Computed values

Mg2Sn3O8 in P6_3mc | DFT (PBE) | mass density 5.402 g/cm^3 | avg. NN distance r_NN 2.066 Å | lattice constant a 6.320 Å | c-axis length 9.468 Å | average distance from the Sn site to its 6 nearest neighbors 2.111 Å
In2NP in P3m1 | DFT-LDA | V/N 19.9 Å³ per atom
CuBiSCl2 in Cmcm, -2% uniaxial strain along [100] | DFT-LDA | E_strained − E_unstrained 1.204 meV/atom | uniaxial stress σ (positive in tension) -0.941 GPa
copper thiogallate in Pmn2_1 | DFT-LDA | enthalpy of formation -0.38 eV per atom
ZnTiCl6 in R-3 | DFT (PBEsol) | lattice constant a 6.005 Å | c-axis length 16.28 Å | mass density 3.193 g/cm^3 | avg. NN distance r_NN 2.349 Å
LaMn2Ge2 in I4/mmm | rSCAN | net magnetic moment μ 1.30 μ_B/atom [lab value: saturation moment per atom = 0.62 μB (single crystal, 0 K, magnetization)]
InBAsSb in R3m | r2SCAN+D3(BJ) | enthalpy of formation 0.13 eV per atom
Sr2RuGeO6 in I4/m | DFT (r2SCAN) (remark: doubtful: it includes the strain energy of another functional's geometry) | enthalpy of formation -2.21 eV per atom
FePtNi2 in Pmm2 | DFT (PBE) | enthalpy of formation -0.11 eV per atom
GeWO5 in I4mm, at the lattice parameters of SnWO5 | DFT (PBEsol) | calculated min. direct gap 1.010 eV
VReTe4 in P-6m2, at 0.5 GPa | optB86b-vdW | density of states within about 0.2 eV of the Fermi energy 0.685 states/eV per atom | degree of spin polarisation around E_F -29.92 % | maximum local spin moment 0.807 μB
ordered Al0.875Ga0.125P0.5As0.5 in Pmm2 | DFT (PBE) | V/N 22.2 Å³ per atom